{"formula": "K3TaS2Se2", "sg": "Fmm2", "xc": "r²SCAN", "lowest ω_opt(Γ) (< 0 if imaginary) [cm⁻¹]": 55.17, "average high-frequency dielectric constant": 3.716, "isotropically averaged refractive index n(λ → ∞)": 1.928}
{"formula": "SrTaIr2Al", "sg": "I-4m2", "xc": "PET-MAD-S 1.6 (machine-learned potential)", "lowest ω_opt(Γ) (< 0 if imaginary) [cm⁻¹]": 122.8}